rev-vdW-DF2//r2SCAN+rVV10 run on a-SiO2 in the dried state (surface concentration of free OH: 1.4/nm²) with Si sites that are strained and exposed, inhibitor layer of butanethiol (bound by BuSH → C4H9S* + H*, opening a bond of the surface), 1.45 nm² surface unit cell (remark: r2SCAN+rVV10 missed its lab check on layers' densities and losses; one more molecule would fit; one patch of a glass that a learned potential made; sensitive to the site; the slab has a lower form) finished: maximum coverage before sites run out or added molecules gain over 1.3 eV less than the first = 1.4 molecules per nm²